| compound | space group | case | functional | remark | result |
|---|---|---|---|---|---|
| a-In-Ga-O (cation ratio In:Ga = 1:1) | - | O atom (bonded to 1 In and 2 Ga; 3.98 Å from the defect) at interstitial H (charge +1; as a hydroxyl; nearest metals Ga at 2.4 Å, In at 2.6 Å, In at 2.6 Å, In at 2.9 Å and In at 3.2 Å) | DFT (r2SCAN) | such values missed their lab check; a learned potential made the glass | ¹⁷O quadrupolar coupling constant C_Q 5.97 MHz; EFG asymmetry parameter η 0.44 |
| pristine (100) surface of TiN | - | reaction MoOCl4 → MoOCl3* + Cl* at a full inhibitor layer of aniline (bound by aniline → C6H6N* + ½ H2; 4.5 per nm²), less one molecule per cell,, 1.78 nm² cell | optB88-vdW//r²SCAN+rVV10 | not checked against measurements | apparent barrier (transition state vs. separated reactants) -3.22 eV; activation barrier relative to the adsorbed state 0.66 eV; ΔE‡ shift of the TS level by the inhibitor (inhibited − uninhibited, best site on each) 1.54 eV; ΔE, separated reactants → adsorbed products -3.38 eV |
| a-InGaZnO<sub>4</sub> (cooling rate 270 K/ps) | - | O atom (bonded to 4 Zn; 2.85 Å from the defect) at an O vacancy (charge 0; the missing O was bonded to 2 In and 2 Zn; nearest metals Zn at 1.7 Å, In at 1.9 Å, In at 2.1 Å, Zn at 2.6 Å and Zn at 3.2 Å) | DFT (r2SCAN) | such values missed their lab check; a learned potential made the glass | ¹⁷O quadrupolar coupling constant C_Q 3.22 MHz; EFG asymmetry parameter η 0.63 |
| SiH<sub>3</sub>-SnH<sub>3</sub> cluster model of SiGeSn at the second transition state of silicon–tin bond scission by OH⁻ in aqueous medium | - | 3 further explicit waters, etchant at 1 mol/L, associative path; at this point: Si-Sn breaks | ωB97M-V/SMD//B3LYP-D4 | - | bond order (Wiberg) of the Si–Sn linkage to the departing fragment 0.77; IAO atomic charge at the Si centre 0.63 e; IAO atomic charge on the departing Sn atom 0.26 e |
| 4H-SiC | P6<sub>3</sub>mc, No. 186 | N-N pair (N<sub>C</sub>–N<sub>i</sub>), 4H polytype, charge +1, spin 1/2, on the quasi-cubic site of C, about Cs symmetry, nucleus: Si with 4 C at 1.80 to 1.88 Å, 1.8 Å from the atom with the most spin, mean of 2 alike | DD-PBE0 on HSE06 geometries | - | integrated spin magnetization in the atom's Voronoi volume 0.009 electrons |
| an O vacancy in amorphous In-Ga-Zn oxide (In:Ga:Zn = 3:1:2) | - | 168-atom sample no. 1, Fermi level at the conduction band minimum, against ½O2 | hybrid DFT (HSE06) | a learned potential made the glass; not checked against measurements; corrected for the glass's own relaxation | combined formation (lowest) and long-range migration energy, E<sub>f</sub> + E<sub>b</sub>, in the +2 charge state 2.46 eV |
| H_i in a-In-Ga-Zn-O (In:Ga:Zn = 1:1:2) | - | 162-atom sample no. 4 | DFT (r2SCAN) | a learned potential made the glass; the activation energy is too high, to judge by measurements | long-range diffusion barrier relative to the most stable site, q = +1 1.42 eV |
| quartz (SiO<sub>2</sub>) | P3<sub>2</sub>21, No. 154 | Au at the Si position, charge -3, atom: O with 1 Si at 1.60 Å and 1 Au at 2.04 Å, 2.0 Å from the defect | DFT (r2SCAN) | - | O Bader charge q (ground state) -1.36 e; shift in the QTAIM atomic charge of O from its value in the defect-free crystal 0.26 e |
| F at the Σ5 (310)/[001] symmetric tilt GB in body-centred cubic W | - | one solute atom per 0.79 nm² | DFT (r2SCAN) | not checked against measurements | E(solute at its as-cleaved free-surface site) − E(solute on a substitutional site in bulk W) -6.97 eV |
| a 2-atom Al cluster on bare Ge(100), with buckled dimers (p(2×2)) | - | lowest form found, unreacted with the surface | rev-vdW-DF2 | the same calculation in r2SCAN+rVV10 missed its lab check; may include a change of the surface itself | per-atom dissociation energy of the supported cluster into isolated adatoms 0.63 eV; E_(N−1) + E<sub>1</sub> − E<sub>N</sub> (adsorbed clusters and isolated adatom) 1.26 eV; E<sub>f</sub>/atom, referenced to the bulk metal 0.09 eV; per-atom atomization energy of the supported cluster, to free atoms and the bare surface 3.26 eV |
| Al<sub>3</sub>Ir | P6<sub>3</sub>/mmc, No. 194 | N at an interstitial site | PBEsol + defect scattering theory | not checked against measurements; the lattice has imaginary phonons in one or more functionals; may not be converged with the cell's size | direction-averaged residual resistivity per atomic percent in the dilute limit 34.0 μΩ cm per at.% |
| disordered RuO2 layer on Ru(0001), with 3.8 OH per nm² (a model of ruthenium's native oxide) | - | reaction O-H* + HfCl4 → O-HfCl3* + HCl at a full inhibitor layer of acetylacetone (enol) (bound by Hacac + OH* → C5H7O2* + H2O; 2.5 per nm²), 1.57 nm² cell, gas at 10 Pa | transition-state theory on rev-vdW-DF2//r²SCAN+rVV10 | not checked against measurements; from a constrained structure, not a true saddle; its electronic state is in doubt; one patch of a glass that a learned potential made; the true top may be higher; with estimated vibrations | log10 of the net rate per site in s⁻¹ at 150 °C, ignoring competing reactions 4.1; log10 of the net rate per site in s⁻¹ at 250 °C, ignoring competing reactions 4.1; log10 of the net rate per site in s⁻¹ at 350 °C, ignoring competing reactions 3.9 |
| gas-phase dissociative electron attachment e⁻ + Mo(EtCp)2 → Mo(EtCp) + EtCp⁻ | - | - | ωB97M-V//ωB97X-D3(BJ) | not checked against measurements | thermodynamic threshold (T = 0 K) 3.89 eV |
| Al(Me-amd)Cl adsorbed on Al/Ir-terminated IrAl(110) | - | Me-amd: N,N'-dimethylacetamidinate | rev-vdW-DF2 | - | d(Al–N) in the adsorbate 2.02 Å; d(Al–Cl) in the adsorbate 2.15 Å |
| antiparallel bilayer of GaS in AbbA BaaB stacking | - | sites lettered from the bottom, anions in capitals | r²SCAN+rVV10 | not checked against measurements | vacuum-aligned VBM (upper-side vacuum as zero, at 0.17 of the Γ-to-K path) -6.198 eV; fraction of the VBM state localized on layer 1 from the bottom 50 %; fraction of the VBM state localized on layer 2 from the bottom 50 %; CBM at M vs. vacuum (top surface) -3.832 eV; fraction of the CBM probability density in layer 1 from the bottom 50 %; fraction of the CBM probability density in layer 2 from the bottom 50 % |
| YNiGa | Pnma | r2SCAN structure, axes b < a < c | hybrid DFT (HSE06) | - | Sharvin conductance per unit area through the (001) plane 0.356 ×10¹⁵ S/m²; Sharvin conductance per unit area through the (100) plane 0.462 ×10¹⁵ S/m²; Sharvin conductance per unit area through the (010) plane 0.508 ×10¹⁵ S/m²; Sharvin conductance per unit area through the (110) plane 0.516 ×10¹⁵ S/m²; Sharvin conductance per unit area through the (101) plane 0.433 ×10¹⁵ S/m²; Sharvin conductance per unit area through the (011) plane 0.478 ×10¹⁵ S/m² |